Simulation summary

| compound | symmetry | system | functional | remark | E_surf [J m-2] | experiment |
|---|---|---|---|---|---|---|
| MgZrCo2 | Fm-3m | (110) surface, 4.3 Å film | HSE06 hybrid DFT | doubtful: it includes the strain energy of another functional's geometry | 2.05 | - |
| TlLaSSe (11-20) surface | R3m, No. 160 | d_slab = 6.4 Å | r2SCAN+SOC | doubtful: it includes the strain energy of another functional's geometry | 0.67 | - |
| NiPdCo (100) surface | C2/m, No. 12 | d_slab = 21.3 Å | HISS | doubtful: it includes the strain energy of another functional's geometry | 1.27 | - |
| bcc V (001) surface | - | d_slab = 5.9 Å | DFT (PBEsol) | - | 2.91 | V (bcc, Im-3m): mean surface energy = 2.5 J/m² |
| ZnBeTe2 (110) surface | I-42d, No. 122 | d_slab = 6.2 Å | WC | doubtful: it includes the strain energy of another functional's geometry | 0.52 | - |
| Cu3RuY4 (110) surface | P4/mmm, No. 123 | d_slab = 9.6 Å | r2SCAN+SOC | doubtful: it includes the strain energy of another functional's geometry | 1.25 | - |
| Ba3SiO | Pnma | (001) surface, 7.4 Å film | optB88-vdW | doubtful: it includes the strain energy of another functional's geometry | 0.69 | - |
| In2Ni2Mg3 (10-11) surface | R-3m, No. 166 | d_slab = 11.5 Å | DFT (PBEsol) | doubtful: the cells may differ in a second way, such as a distortion that only some of them made, so their differences needn't come from the stated change | 1.01 | - |